[DFT (r2SCAN)] tetragonal HfPdPt6 (P4/mmm, #123): calculated electronic band gap = 0.00 eV
[hybrid DFT (HSE06)] rhombohedral PbS6Sr2U (R3, #146): calculated electronic band gap = 1.51 eV
[r²SCAN+U+rVV10] trigonal Cl6NaPuV (P-31c, #163): calculated electronic band gap = 1.04 eV
[hybrid DFT (HSE06)] orthorhombic Se2Sn3Te (Immm, #71): calculated electronic band gap = 0.00 eV
[r²SCAN+U] trigonal FrMoO8S2 (P-3, #147): calculated electronic band gap = 4.32 eV
[hybrid DFT (HSE06)] rhombohedral Ag2Cl6NaPu (R-3, #148): calculated electronic band gap = 3.54 eV
[r²SCAN+U] triclinic O39Sr16Ti12 (P1, #1): calculated electronic band gap = 0.00 eV
[hybrid DFT (HSE06)] monoclinic C10H10AuClN2S2 (C2/c, #15): calculated electronic band gap = 3.10 eV
[hybrid DFT (HSE06)] LuSc(BO3)2 (R-3): calculated electronic band gap = 6.59 eV
[DFT (r2SCAN)] monoclinic C3Ge3Mo2Ti4 (C2/c, #15): calculated electronic band gap = 0.00 eV
[hybrid DFT (HSE06)] monoclinic CrKRbS3 (C2/c, #15): calculated electronic band gap = 1.14 eV
[DFT (r2SCAN)] La2ZnSi (Imm2): calculated electronic band gap = 0.00 eV